DFT results

Crystal & Space group & Method & Remark & Result & experiment \\
\hline
Tl4Cr8O23(O2) & No. 8 & r2SCAN+U & - & maximum local magnetic moment 2.31 μ_B; Js 0.00 T; FM stabilisation energy against the most favourable competing order -10 meV per magnetic atom & - \\
KMn2Cl6 & No. 162 & PBE & - & maximum local magnetic moment 3.99 μ_B; Js 0.42 T; absolute spin polarisation at the Fermi level 100 %; FM stabilisation energy against the most favourable competing order 0.0 meV per magnetic atom & - \\
LiYCo4 & No. 216 & r²SCAN & - & maximum local magnetic moment 1.79 μ_B; Js 0.81 T; absolute spin polarisation at the Fermi level 65 %; FM stabilisation energy against the most favourable competing order 93.4 meV per magnetic atom & - \\
NiVCl6 & No. 146 & r2SCAN+U & the magnetic order is undecided & maximum local magnetic moment 1.66 μ_B; Js 0.06 T; FM stabilisation energy against the most favourable competing order -8 meV per magnetic atom & - \\
K2FeIO6 & No. 164 & r²SCAN & - & maximum local magnetic moment 3.91 μ_B; Js 0.00 T; FM stabilisation energy against the most favourable competing order -23 meV per magnetic atom & - \\
Li2Mn2OS2 & I4/mmm & r²SCAN & - & maximum local magnetic moment 3.90 μ_B; Js 0.00 T; FM stabilisation energy against the most favourable competing order -162 meV per magnetic atom & - \\
LiCr3O8 & Pnnm & r2SCAN+U & - & maximum local magnetic moment 2.36 μ_B; Js 0.00 T; FM stabilisation energy against the most favourable competing order -12 meV per magnetic atom & - \\
Ba4Co2Ga2O11 & No. 166 & r2SCAN+U & - & maximum local magnetic moment 2.89 μ_B; Js 0.00 T; FM stabilisation energy against the most favourable competing order -41 meV per magnetic atom & - \\
CsLa2Ni2Se2 & No. 166 & r2SCAN+rVV10 & - & maximum local magnetic moment 0.15 μ_B; Js 0.00 T; absolute spin polarisation at the Fermi level 0.0 %; FM stabilisation energy against the most favourable competing order 0.0 meV per magnetic atom & - \\
CaCu3Ru4O12 & Im-3 & PBE & - & maximum local magnetic moment 0.63 μ_B; Js 0.23 T; absolute spin polarisation at the Fermi level 12 %; FM stabilisation energy against the most favourable competing order 7 meV per magnetic atom & - \\
Cs2MnBr2Cl4 & No. 139 & r2SCAN+U+rVV10 & - & maximum local magnetic moment 3.27 μ_B; Js 0.00 T; FM stabilisation energy against the most favourable competing order -4 meV per magnetic atom & - \\
KCoF3 & I4/mcm & r²SCAN & - & maximum local magnetic moment 2.54 μ_B; Js 0.00 T; FM stabilisation energy against the most favourable competing order -79 meV per magnetic atom & KCoF3 (phase not stated): ordered moment = 3.3 μB (for Co, 4.2 K) \\
NiMn2PN4 & No. 8 & r²SCAN & - & maximum local magnetic moment 3.25 μ_B; Js 0.00 T & - \\
Cs4KCo2F12 & No. 123 & r2SCAN+U & the magnetic order is undecided & maximum local magnetic moment 3.12 μ_B; Js 0.16 T; FM stabilisation energy against the most favourable competing order 0.0 meV per magnetic atom & - \\
SrCdMn2O6 & No. 20 & r2SCAN+U & - & maximum local magnetic moment 2.55 μ_B; Js 0.00 T; FM stabilisation energy against the most favourable competing order -29 meV per magnetic atom & - \\
ScCr2Si6 & C222 & r²SCAN & - & maximum local magnetic moment 1.07 μ_B; Js 0.00 T; absolute spin polarisation at the Fermi level 0.0 %; FM stabilisation energy against the most favourable competing order -5 meV per magnetic atom & - \\